First-principles data

Compound & Space group & Case & Theory & Substitutional energy [eV] \\
\hline
HfTi3C2Se2 & P3m1, trigonal & boron atom occupying a carbon lattice site (BC) (next to 3 Hf and 3 Ti), sublattice concentration 1/8 & MACE-MPA-0+D3(BJ) (machine-learned potential) & 0.64 \\